Zn2MgK2Se4 in No. 12 by r2SCAN+rVV10 shifted to the HSE06 gap -> 589 nm refractive index for polarization 8° off the c-axis 2.30, refractive index along the b axis at 589 nm 2.36, refractive index at 589 nm nearly parallel to a* 2.39
Zr2CaN3 in No. 71 by r²SCAN -> stiffness coefficient c11 199 GPa, stiffness coefficient c12 73.8 GPa, stiffness coefficient c13 66.1 GPa, stiffness coefficient c22 360 GPa, stiffness coefficient c23 138 GPa, stiffness coefficient c33 287 GPa
Sr2RbCs2Br7 in No. 139 by r2SCAN+rVV10 -> E(VB) − E(VB−1) 0.00 eV
CdAs2 in Pna21 by r2SCAN+rVV10 -> density-of-states mass of conduction electrons 0.41 m_0, effective density of states in the conduction band at 300 K 6.6e+18 per cm³, energy of the next conduction band above the lowest one 0.00 eV, m_h* 0.66 m_0, effective hole mass for density of states calculations 1.8 m_0, effective density of states in the valence band at 300 K 6.3e+19 per cm³; vs experiment: CdAs2 (tetragonal, I4122): hole mass 0.346 m_e (single crystal, transverse, cyclotron resonance)